1. Na2Li2TiSe4 (I-42m): r2SCAN+rVV10 per-atom electron population of the occupied Ti(3d) states 2.7, Ti 3d-band center vs. VBM (occupied states) -1.55 eV, per-atom electron population of the occupied Se(4p) states 5.0, Se 4p-band center vs. VBM (occupied states) -1.29 eV